DFT results

compound  symmetry  functional  result
Ti2TaRe  I4/mmm  DFT-r2SCAN  mean atomic volume 16 Å^3/atom
KBa2Au3  P-3m1  DFT-r2SCAN  wavenumber of the lowest optical phonon at the Γ point 40 cm⁻¹; highest Γ-point phonon frequency without LO–TO splitting 124 cm⁻¹
GaPSe3  R-3  HSE06+D3  calculated band-gap energy 2.5 eV
IrO2  P-3m1  r2SCAN, from the optical spectrum  Drude plasma energy ħω_p 3.94 eV